At the Boltzmann equation in r²SCAN+U level, the zinc cobalt iron oxide ZnCoFe4O8 [F-43m] (remark: without scattering by spins) shows a ratio of maximum to minimum directional lattice thermal conductivity at 300 K from the Boltzmann transport equation with r2SCAN+U of 1.00, a lowest directional κL at 300 K (r2SCAN+U, phonon BTE) of 21.39 W/m-K, an average lattice thermal conductivity at 300 K from the Boltzmann transport equation with r2SCAN+U of 21.39 W/m-K and a mean phonon thermal conductivity κph at 300 K and 50 nm grain size calculated using r2SCAN with a Hubbard U correction of 6.6 W/m-K.